Calculated properties

## antiperovskite Co3ZnN, no spin
r²SCAN results
remark: doubtful: it includes the strain energy of another functional's geometry
ΔE vs. the FM-initialized calculation: 204.7 meV per Co atom

## Ba2CoS2Br2 [I4/mmm], no spin
WC results
remark: doubtful: it includes the strain energy of another functional's geometry
ΔE vs. the FM-initialized calculation: 199.7 meV per Co atom

## ordered Ta0.5Nb0.5Co2 [P-6m2], no spin
revPBE results
remark: doubtful: it includes the strain energy of another functional's geometry
ΔE vs. the FM-initialized calculation: 2.85 meV per Co atom

## Co [Fm-3m], spins alternating (001) planes
GGA-PBE results
remark: doubtful: it includes the strain energy of another functional's geometry
ΔE vs. the FM-initialized calculation: 286.3 meV per Co atom

## Co2ZnO3 [C2/m], no spin
r²SCAN results
remark: doubtful: it includes the strain energy of another functional's geometry
ΔE vs. the FM-initialized calculation: 907.6 meV per Co atom

## CoZnO2 [P3m1], spins alternating (0001) planes
GGA-PBE results
remark: doubtful: it includes the strain energy of another functional's geometry
ΔE vs. the FM-initialized calculation: -2.95 meV per Co atom

## gamma′-Co4N, no spin
GGA-PBEsol results
remark: doubtful
ΔE vs. the FM-initialized calculation: 236.6 meV per Co atom

## Sr2Co2O5 [P4/mmm], no spin
LDA+U results
remark: doubtful: it includes the strain energy of another functional's geometry
ΔE vs. the FM-initialized calculation: 796.0 meV per Co atom

## Hf2Co12P7 [P-6], no spin
GGA-PBEsol results
ΔE vs. the FM-initialized calculation: 10.90 meV per Co atom

## TaWCo4 [F-43m], no spin
r²SCAN+rVV10 results
remark: doubtful: it includes the strain energy of another functional's geometry
ΔE vs. the FM-initialized calculation: 156.8 meV per Co atom

## Co3Pd [Imm2], spins alternating (100) planes
GGA-PBEsol results
remark: doubtful: it includes the strain energy of another functional's geometry
ΔE vs. the FM-initialized calculation: 277.8 meV per Co atom

## BaCoSO [Cmcm], no spin
GGA-PBEsol results
remark: doubtful
ΔE vs. the FM-initialized calculation: 111.0 meV per Co atom

## Co2OS [P-4m2], spins alternating (110) planes
PBE+D2 results
remark: doubtful: it includes the strain energy of another functional's geometry
ΔE vs. the FM-initialized calculation: 14.40 meV per Co atom

## LiSr2CoN2 [P42/mnm], no spin
GGA-PBE results
ΔE vs. the FM-initialized calculation: 516.3 meV per Co atom

## CoPd [P3m1], no spin
GGA-PBE results
remark: doubtful
ΔE vs. the FM-initialized calculation: 441.0 meV per Co atom